Computed values

| formula | symmetry | case | theory | remark | result |
|---|---|---|---|---|---|
| ZrAuGa(11-20) slab | P-6m2 | 8.7 Å thick layer | r2SCAN meta-GGA | - | specific surface energy 1.81 J/m2 |
| La$_{2}$AgCu$_{4}$Ge$_{3}$ | P-4m2 | - | MGGAC | - | N(E) within ~0.4 eV of E$_{F}$ 0.373 states/eV per atom |
| Hf$_{5}$Al | P-62m | - | PET-OMAD-S (machine-learned potential) | - | average volume per atom 20.7 Å3/atom |
| PrNi$_{4}$Cd | F-43m | indium-for-cadmium substitution (In$_{Cd}$), substituted fraction x = 1/4 | DFT (PBEsol) | - | unit-cell parameter a 6.963 Å; average of the 16 shortest interatomic distances from the doping site 2.919 Å; lattice volume change on a per-atom basis 0.344 % |
| Hf2Zr2CN3 | P3m1 | Bi substituting for Zr (next to 6 N), 1 in 8 | PET-OMAD-S (machine-learned potential) | - | substitutional energy 6.73 eV |
| K$_{2}$Ca$_{2}$PAs | P4mm | neutral hydrogen at an interstitial site (H$_{i}$), 24-site supercell | HSE06 hybrid DFT | - | theoretical maximum bandgap in the neighbourhood of the Fermi energy 1.146 eV; theoretical HOMO-LUMO gap 0.676 eV; cell spin magnetic moment 1 μB; maximum local spin moment 0.241 μB |
| V2MnPd6 | C2/m | (100) surface, 8.1 Å film | DFT (PBEsol) | doubtful | net spin moment 0.07 Bohr magnetons per atom |
| PbHgS$_{2}$ | P3m1 | - | HSE12s | - | theoretical band gap 1.38 eV |
| Ir$_{7}$Pt | Fm-3m | neutral iridium antisite on the platinum site (Ir$_{Pt}$), 32-site supercell | HSE06 hybrid DFT | - | N(E) within ~0.4 eV of E$_{F}$ 0.784 states/eV per atom |
| CdZn$_{3}$Te$_{4}$(11-20) slab | R3m | 8.7 Å thick layer | HSE06 hybrid DFT | - | VBM depth below vacuum 5.77 eV |
| BeH$_{2}$ | I-42d | neutral hydrogen vacancy defect (Vac$_{H}$), 48-site supercell | r2SCAN+D4 | - | cell spin magnetic moment 1 μB; maximum local spin moment 0.180 μB |
| YSc$_{2}$Pd$_{4}$Zn(11-20) slab | R-3m | 9.1 Å thick layer | HISS | - | N(E) within ~0.2 eV of E$_{F}$ 0.485 states/eV per atom |
| Rb$_{2}$CdSnTe$_{4}$ | I-42m | - | r2SCAN meta-GGA | - | electron band mass 0.36 mₑ |
| Hg$_{5}$BiTe$_{6}$ | P1 | near configuration | r2SCAN meta-GGA | doubtful: it includes the strain energy of another functional's geometry | E$_{int}$ of the pair (< 0 for attraction) -0.269 eV |
| In$_{3}$PAsSb | P-4m2 | neutral phosphorus vacancy defect (Vac$_{P}$) (site 1 of 2), 24-site supercell | r2SCAN meta-GGA | - | average nearest-neighbor outward relaxation at the defect site -0.072 Å; maximum host-atom displacement Δr$_{max}$ 1.002 Å |
| Ba3Ru4Ga4 | I-42m | neutral O interstitial, 33-atom cell | r2SCAN meta-GGA | - | theoretical HOMO-LUMO gap 0.000 eV |
| Te$_{2}$SeO$_{7}$ | Pmn2$_{1}$ | sheet, 1-layer-thick film | r2SCAN+D3(BJ) | - | enthalpy of formation -0.83 eV/atom |
| NaGeCl$_{3}$ | R3c | neutral chlorine vacancy defect (Vac$_{Cl}$), 30-atom simulation cell, with respect to the elemental phases | DFT (PBEsol) | - | E$_{form}$ 3.19 eV |
| Ca$_{2}$ZrPbO$_{6}$ | R3 | - | r2SCAN meta-GGA | - | average volume per atom 13.7 Å3/atom |
| Sr$_{2}$AlGeP(010) slab | P2$_{1}$/m | 12.7 Å thick layer | DFT (PBEsol) | - | VBM depth below vacuum 3.42 eV |
| Nb2V3Al | R-3m | - | MGGAC | - | N(E) within ~0.4 eV of E$_{F}$ 1.040 states/eV per atom |
| TaRh$_{2}$(001) slab | Pnma | 8.2 Å thick layer | DFT (PBEsol) | - | E$_{vac}$ − E$_{F}$ 4.16 eV |
| NbW$_{2}$Mo$_{5}$ | I4/mmm | neutral niobium antisite on the tungsten site (Nb$_{W}$), 32-atom simulation cell, with respect to the elemental phases | HSE06 hybrid DFT | doubtful: it includes the strain energy of another functional's geometry | E$_{form}$ -0.38 eV |
| B20 NiSi | P2$_{1}$3 | aluminum-for-silicon substitution (Al$_{Si}$), substituted fraction x = 1/16 | PET-MAD-S 1.6 (machine-learned potential) | - | substitutional energy -1.00 eV |
| KNaPuCl6 | Cm | - | DFT (PBEsol) | doubtful | electron band mass 5.15 mₑ |
| TiVGe(001) slab | Pnma | 16.0 Å thick layer | OFR2 | doubtful: it includes the strain energy of another functional's geometry | specific surface energy 2.46 J/m2 |
| TaCrGaC | P-6m2 | - | PBEsol+DMFT | - | long-time d-shell moment in the paramagnet (maximum over sites) 0.692 μB; largest instantaneous d-shell moment m$_{inst}$ 2.084 μB |
| δ′-SrSiO$_{3}$ | - | indium-for-silicon substitution (In$_{Si}$) (site 1 of 2), substituted fraction x = 1/8 | DFT (PBEsol) | - | cell spin magnetic moment 1 μB; maximum local spin moment 0.192 μB |
| TaMo(100) slab | P4/nmm | 9.6 Å thick layer | vdW-DF3-opt1 | doubtful: it includes the strain energy of another functional's geometry | specific surface energy 3.61 J/m2 |
| CaPtP(11-20) slab | P-6m2 | 4.0 Å thick layer | DFT (PBEsol) | - | specific surface energy 1.24 J/m2 |
| CdZn$_{3}$Se$_{2}$Te$_{2}$ | P3m1 | aluminum-for-cadmium substitution (Al$_{Cd}$), substituted fraction x = 1/4 | r2SCAN meta-GGA | - | unit-cell parameter a 4.238 Å; length of lattice vector c 13.95 Å; average of the 4 shortest interatomic distances from the doping site 2.572 Å; lattice volume change on a per-atom basis -0.087 % |
| La6TiNbBi10 | P-31m | - | DFT (PBEsol) | - | average volume per atom 28.6 Å3/atom |